Computed values

According to PET-OMAD-S (machine-learned potential), ordered Ta0.2Nb0.8N in R-3m has a bulk modulus K of 337 GPa.

According to SevenNet-0 (machine-learned potential), TiTaC2 in R-3m (+1.6% uniaxial strain along [1-100], other dimensions held) has an elastic strain energy of 3.639 meV per atom and a σ (uniaxial, tension positive) of 6.646 GPa.